formula & symmetry & functional & 300 K resistivity of 8-nm-wide square nanowires calculated with the r²SCAN functional [μΩ cm] \\
\hline
Nb$_2$OsTc & Fm$\bar{3}$m & DFT-r2SCAN & 40.0 \\
AsMgPt$_5$ & P4/mmm & DFT-r2SCAN & 33.6 \\
Al$_2$OsTc & P4/nmm & DFT-r2SCAN & 38.0 \\
H$_3$NiY & Pm$\bar{3}$m & DFT-r2SCAN & 105.2 \\
Be$_2$P$_2$Zn & P$\bar{3}$m1 & DFT-r2SCAN & 118.8 \\
Ti2Cu & I4/mmm & DFT-r2SCAN & 44.8 \\
GaRhTh & P$\bar{6}$2m & DFT-r2SCAN & 49.1 \\
Ca$_2$NaPd$_2$ & Immm & DFT-r2SCAN & 15.1 \\
AcGa$_2$ & P6/mmm & DFT-r2SCAN & 65.0 \\
ordered Zr$_{0.5}$Ti$_{1.5}$As & I4/mmm & DFT-r2SCAN & 31.9 \\
PPdRb & P4/nmm & DFT-r2SCAN & 68.7 \\
Cu$_2$Sr & P6/mmm & DFT-r2SCAN & 16.8 \\
ε-Au$_3$In & - & DFT-r2SCAN & 19.6 \\
AlGeK & P4/nmm & DFT-r2SCAN & 99.3 \\
Au$_3$PdSc & Cm & DFT-r2SCAN & 24.8 \\
orthorhombic tungsten diphosphide & - & DFT-r2SCAN & 59.7 \\
WAlB & Cmcm & DFT-r2SCAN & 24.8 \\
Ca$_4$Cu$_3$IrN$_4$ & Cmmm & DFT-r2SCAN & 3.7 \\
LaRuSi$_3$ & I4mm & DFT-r2SCAN & 33.8 \\
AsTeY$_2$ & R$\bar{3}$m & DFT-r2SCAN & 42.5 \\
In$_4$Rb & I4/mmm & DFT-r2SCAN & 38.2 \\
Al$_3$AuY & I4mm & DFT-r2SCAN & 44.2 \\
ThMo2B6 & Immm & DFT-r2SCAN & 39.4 \\
BeCSc & P$\bar{6}$m2 & DFT-r2SCAN & 21.1 \\
OsSb$_2$Zr$_6$ & P$\bar{6}$2m & DFT-r2SCAN & 78.9 \\
Si$_3$Zr$_2$ & Pmmn & DFT-r2SCAN & 34.5 \\
SrPd2Ge2 & I4/mmm & DFT-r2SCAN & 35.5 \\
OsTa$_2$Tc$_2$Zr & P$\bar{3}$m1 & DFT-r2SCAN & 22.5 \\
HfBi & P4/nmm & DFT-r2SCAN & 40.0 \\
Zr2Be2SiB & Pmmn & DFT-r2SCAN & 25.2 \\
AlCu$_2$Li & Fm$\bar{3}$m & DFT-r2SCAN & 12.4 \\
AsGePa & P4/nmm & DFT-r2SCAN & 59.8 \\